Calculated properties

crystal & method & remark & result \\
\hline
amorphous Co79Ta11Fe10 & r2SCAN & a learned potential made the glass; some cells are partly ordered & c$_{v}$ (harmonic, 100 K) 0.198 kJ/(kg K); c$_{v}$ (harmonic, 150 K) 0.262 kJ/(kg K); c$_{v}$ (harmonic, 200 K) 0.294 kJ/(kg K); c$_{v}$ (harmonic, 250 K) 0.311 kJ/(kg K); c$_{v}$ (harmonic, 300 K) 0.321 kJ/(kg K); c$_{v}$ (harmonic, 400 K) 0.332 kJ/(kg K) \\
amorphous Ag$_{24}$Se$_{76}$ (at.%) & r2SCAN+rVV10 & a learned potential made the glass & c$_{v}$ (harmonic, 100 K) 0.224 kJ/(kg K); c$_{v}$ (harmonic, 150 K) 0.255 kJ/(kg K); c$_{v}$ (harmonic, 200 K) 0.269 kJ/(kg K); c$_{v}$ (harmonic, 250 K) 0.276 kJ/(kg K); c$_{v}$ (harmonic, 300 K) 0.280 kJ/(kg K); c$_{v}$ (harmonic, 400 K) 0.285 kJ/(kg K) \\
amorphous Co$_{64}$Ta$_{20}$Hf$_{16}$ (at.%) & r2SCAN & a learned potential made the glass & c$_{v}$ (harmonic, 500 K) 0.238 kJ/(kg K); c$_{v}$ (harmonic, 600 K) 0.240 kJ/(kg K) \\
amorphous SiO$_{2}$–CaO–B$_{2}$O$_{3}$–Al$_{2}$O$_{3}$ (49.4 mol% SiO$_{2}$, 30.1 mol% CaO, 11.4 mol% B$_{2}$O$_{3}$, 9 mol% Al$_{2}$O$_{3}$) & r2SCAN+rVV10 & a learned potential made the glass & c$_{v}$ (harmonic, 100 K) 0.292 kJ/(kg K); c$_{v}$ (harmonic, 150 K) 0.447 kJ/(kg K); c$_{v}$ (harmonic, 200 K) 0.572 kJ/(kg K); c$_{v}$ (harmonic, 250 K) 0.676 kJ/(kg K); c$_{v}$ (harmonic, 300 K) 0.761 kJ/(kg K); c$_{v}$ (harmonic, 400 K) 0.888 kJ/(kg K) \\
amorphous Si$_{0.61}$Al$_{0.39}$O$_{1.38}$N$_{0.28}$ & r2SCAN+rVV10 & a learned potential made the glass & c$_{v}$ (harmonic, 500 K) 0.984 kJ/(kg K); c$_{v}$ (harmonic, 600 K) 1.05 kJ/(kg K) \\
amorphous Fe$_{45}$Co$_{28}$Ta$_{12}$B$_{15}$ (at.%) & r2SCAN & a learned potential made the glass & c$_{v}$ (harmonic, 100 K) 0.188 kJ/(kg K); c$_{v}$ (harmonic, 150 K) 0.257 kJ/(kg K); c$_{v}$ (harmonic, 200 K) 0.297 kJ/(kg K); c$_{v}$ (harmonic, 250 K) 0.322 kJ/(kg K); c$_{v}$ (harmonic, 300 K) 0.337 kJ/(kg K); c$_{v}$ (harmonic, 400 K) 0.355 kJ/(kg K) \\
amorphous Ni54Si34B12 & r2SCAN & a learned potential made the glass & c$_{v}$ (harmonic, 100 K) 0.248 kJ/(kg K); c$_{v}$ (harmonic, 150 K) 0.359 kJ/(kg K); c$_{v}$ (harmonic, 200 K) 0.428 kJ/(kg K); c$_{v}$ (harmonic, 250 K) 0.472 kJ/(kg K); c$_{v}$ (harmonic, 300 K) 0.500 kJ/(kg K); c$_{v}$ (harmonic, 400 K) 0.533 kJ/(kg K) \\
amorphous ZnO-SnO$_{2}$-In$_{2}$O$_{3}$ (molar ratio 47.8:41.1:11.1) & r2SCAN+rVV10 & a learned potential made the glass & c$_{v}$ (harmonic, 100 K) 0.182 kJ/(kg K); c$_{v}$ (harmonic, 150 K) 0.264 kJ/(kg K); c$_{v}$ (harmonic, 200 K) 0.327 kJ/(kg K); c$_{v}$ (harmonic, 250 K) 0.374 kJ/(kg K); c$_{v}$ (harmonic, 300 K) 0.407 kJ/(kg K); c$_{v}$ (harmonic, 400 K) 0.448 kJ/(kg K) \\
amorphous Al$_{2}$O$_{3}$–Li$_{2}$O (80 mol% Al$_{2}$O$_{3}$, 20 mol% Li$_{2}$O) & r2SCAN+rVV10 & a learned potential made the glass & c$_{v}$ (harmonic, 500 K) 1.10 kJ/(kg K); c$_{v}$ (harmonic, 600 K) 1.15 kJ/(kg K) \\
amorphous Hf59Ta22Al19 oxide & r2SCAN+rVV10 & a learned potential made the glass & c$_{v}$ (harmonic, 500 K) 0.362 kJ/(kg K); c$_{v}$ (harmonic, 600 K) 0.376 kJ/(kg K) \\
amorphous Ag$_{18}$Te$_{82}$ (at.%) & r2SCAN+rVV10 & a learned potential made the glass & c$_{v}$ (harmonic, 500 K) 0.200 kJ/(kg K); c$_{v}$ (harmonic, 600 K) 0.200 kJ/(kg K) \\
amorphous Al$_{2}$O$_{3}$–TiO$_{2}$ (34.2 mol% Al$_{2}$O$_{3}$, 65.8 mol% TiO$_{2}$) & r2SCAN+rVV10 & a learned potential made the glass & c$_{v}$ (harmonic, 500 K) 0.898 kJ/(kg K); c$_{v}$ (harmonic, 600 K) 0.939 kJ/(kg K) \\
amorphous La$_{2}$O$_{3}$–ZrO$_{2}$ (65.3 mol% La$_{2}$O$_{3}$, 34.7 mol% ZrO$_{2}$) & r2SCAN+rVV10 & a learned potential made the glass & c$_{v}$ (harmonic, 500 K) 0.393 kJ/(kg K); c$_{v}$ (harmonic, 600 K) 0.401 kJ/(kg K) \\
amorphous Si85Al9Sr6 oxide & r2SCAN+rVV10 & a learned potential made the glass & c$_{v}$ (harmonic, 500 K) 0.919 kJ/(kg K); c$_{v}$ (harmonic, 600 K) 0.978 kJ/(kg K) \\
amorphous Hf59Nb23Al18 oxide & r2SCAN+rVV10 & a learned potential made the glass & c$_{v}$ (harmonic, 500 K) 0.406 kJ/(kg K); c$_{v}$ (harmonic, 600 K) 0.421 kJ/(kg K) \\
amorphous HfO$_{2}$–Nb$_{2}$O$_{5}$–Y$_{2}$O$_{3}$ (74.2 mol% HfO$_{2}$, 18.2 mol% Nb$_{2}$O$_{5}$, 7.5 mol% Y$_{2}$O$_{3}$) & r2SCAN+rVV10 & a learned potential made the glass & c$_{v}$ (harmonic, 500 K) 0.389 kJ/(kg K); c$_{v}$ (harmonic, 600 K) 0.402 kJ/(kg K) \\
amorphous HfO$_{2}$–Ta$_{2}$O$_{5}$–SiO$_{2}$ (69.7 mol% HfO$_{2}$, 12.4 mol% Ta$_{2}$O$_{5}$, 18 mol% SiO$_{2}$) & r2SCAN+rVV10 & a learned potential made the glass & c$_{v}$ (harmonic, 100 K) 0.125 kJ/(kg K); c$_{v}$ (harmonic, 150 K) 0.185 kJ/(kg K); c$_{v}$ (harmonic, 200 K) 0.233 kJ/(kg K); c$_{v}$ (harmonic, 250 K) 0.270 kJ/(kg K); c$_{v}$ (harmonic, 300 K) 0.298 kJ/(kg K); c$_{v}$ (harmonic, 400 K) 0.336 kJ/(kg K) \\
amorphous SiO$_{2}$–B$_{2}$O$_{3}$–CaO (59 mol% SiO$_{2}$, 15.6 mol% B$_{2}$O$_{3}$, 25.4 mol% CaO) & r2SCAN+rVV10 & a learned potential made the glass & c$_{v}$ (harmonic, 100 K) 0.299 kJ/(kg K); c$_{v}$ (harmonic, 150 K) 0.452 kJ/(kg K); c$_{v}$ (harmonic, 200 K) 0.576 kJ/(kg K); c$_{v}$ (harmonic, 250 K) 0.679 kJ/(kg K); c$_{v}$ (harmonic, 300 K) 0.765 kJ/(kg K); c$_{v}$ (harmonic, 400 K) 0.897 kJ/(kg K) \\
amorphous Ge$_{27}$Te$_{28}$Se$_{45}$ (at.%) & r2SCAN+rVV10 & a learned potential made the glass & c$_{v}$ (harmonic, 500 K) 0.270 kJ/(kg K); c$_{v}$ (harmonic, 600 K) 0.271 kJ/(kg K) \\
amorphous H$_{42}$Si$_{58}$ (2.048 g/cm3) & r2SCAN+rVV10 & a learned potential made the glass & c$_{v}$ (harmonic, 500 K) 1.12 kJ/(kg K); c$_{v}$ (harmonic, 600 K) 1.19 kJ/(kg K) \\
amorphous Ni$_{50}$Ti$_{50}$ & r2SCAN & a learned potential made the glass & c$_{v}$ (harmonic, 500 K) 0.455 kJ/(kg K); c$_{v}$ (harmonic, 600 K) 0.459 kJ/(kg K) \\
amorphous Ni67W17Zr16 & r2SCAN & a learned potential made the glass; some cells are partly ordered & c$_{v}$ (harmonic, 100 K) 0.179 kJ/(kg K); c$_{v}$ (harmonic, 150 K) 0.229 kJ/(kg K); c$_{v}$ (harmonic, 200 K) 0.254 kJ/(kg K); c$_{v}$ (harmonic, 250 K) 0.266 kJ/(kg K); c$_{v}$ (harmonic, 300 K) 0.274 kJ/(kg K); c$_{v}$ (harmonic, 400 K) 0.282 kJ/(kg K) \\
amorphous B$_{40}$Si$_{60}$ (2.215 g/cm3) & r2SCAN+rVV10 & a learned potential made the glass & c$_{v}$ (harmonic, 100 K) 0.284 kJ/(kg K); c$_{v}$ (harmonic, 150 K) 0.478 kJ/(kg K); c$_{v}$ (harmonic, 200 K) 0.632 kJ/(kg K); c$_{v}$ (harmonic, 250 K) 0.749 kJ/(kg K); c$_{v}$ (harmonic, 300 K) 0.837 kJ/(kg K); c$_{v}$ (harmonic, 400 K) 0.953 kJ/(kg K) \\
amorphous Al$_{2}$O$_{3}$–SiO$_{2}$ (49.3 mol% Al$_{2}$O$_{3}$, 50.7 mol% SiO$_{2}$) & r2SCAN+rVV10 & a learned potential made the glass & c$_{v}$ (harmonic, 500 K) 0.999 kJ/(kg K); c$_{v}$ (harmonic, 600 K) 1.06 kJ/(kg K) \\
amorphous Co$_{71}$Ta$_{6}$B$_{23}$ (at.%) & r2SCAN & a learned potential made the glass & c$_{v}$ (harmonic, 100 K) 0.198 kJ/(kg K); c$_{v}$ (harmonic, 150 K) 0.280 kJ/(kg K); c$_{v}$ (harmonic, 200 K) 0.330 kJ/(kg K); c$_{v}$ (harmonic, 250 K) 0.363 kJ/(kg K); c$_{v}$ (harmonic, 300 K) 0.385 kJ/(kg K); c$_{v}$ (harmonic, 400 K) 0.410 kJ/(kg K) \\
amorphous As16Ge14Se70 & r2SCAN+rVV10 & a learned potential made the glass & c$_{v}$ (harmonic, 500 K) 0.316 kJ/(kg K); c$_{v}$ (harmonic, 600 K) 0.317 kJ/(kg K) \\
amorphous ZrO$_{2}$–HfO$_{2}$–Al$_{2}$O$_{3}$ (64.9 mol% ZrO$_{2}$, 27 mol% HfO$_{2}$, 8.1 mol% Al$_{2}$O$_{3}$) & r2SCAN+rVV10 & a learned potential made the glass & c$_{v}$ (harmonic, 500 K) 0.481 kJ/(kg K); c$_{v}$ (harmonic, 600 K) 0.498 kJ/(kg K) \\
amorphous Al$_{0.5}$Si$_{0.5}$O$_{0.97}$N$_{0.52}$ & r2SCAN+rVV10 & a learned potential made the glass & c$_{v}$ (harmonic, 500 K) 0.986 kJ/(kg K); c$_{v}$ (harmonic, 600 K) 1.05 kJ/(kg K) \\
amorphous Ta$_{2}$O$_{5}$–HfO$_{2}$ (51.5 mol% Ta$_{2}$O$_{5}$, 48.5 mol% HfO$_{2}$) & r2SCAN+rVV10 & a learned potential made the glass & c$_{v}$ (harmonic, 100 K) 0.125 kJ/(kg K); c$_{v}$ (harmonic, 150 K) 0.181 kJ/(kg K); c$_{v}$ (harmonic, 200 K) 0.225 kJ/(kg K); c$_{v}$ (harmonic, 250 K) 0.259 kJ/(kg K); c$_{v}$ (harmonic, 300 K) 0.284 kJ/(kg K); c$_{v}$ (harmonic, 400 K) 0.318 kJ/(kg K) \\
amorphous Si78Al22 oxynitride with 68% N & r2SCAN+rVV10 & a learned potential made the glass & c$_{v}$ (harmonic, 500 K) 0.968 kJ/(kg K); c$_{v}$ (harmonic, 600 K) 1.04 kJ/(kg K) \\
amorphous Zr$_{76}$Ni$_{24}$ (at.%) & r2SCAN & a learned potential made the glass & c$_{v}$ (harmonic, 100 K) 0.217 kJ/(kg K); c$_{v}$ (harmonic, 150 K) 0.257 kJ/(kg K); c$_{v}$ (harmonic, 200 K) 0.274 kJ/(kg K); c$_{v}$ (harmonic, 250 K) 0.282 kJ/(kg K); c$_{v}$ (harmonic, 300 K) 0.287 kJ/(kg K); c$_{v}$ (harmonic, 400 K) 0.292 kJ/(kg K) \\
amorphous Ti$_{56}$Ta$_{18}$Zr$_{12}$Si$_{14}$ (at.%) & r2SCAN & a learned potential made the glass; some cells are partly ordered & c$_{v}$ (harmonic, 100 K) 0.195 kJ/(kg K); c$_{v}$ (harmonic, 150 K) 0.254 kJ/(kg K); c$_{v}$ (harmonic, 200 K) 0.284 kJ/(kg K); c$_{v}$ (harmonic, 250 K) 0.301 kJ/(kg K); c$_{v}$ (harmonic, 300 K) 0.311 kJ/(kg K); c$_{v}$ (harmonic, 400 K) 0.321 kJ/(kg K) \\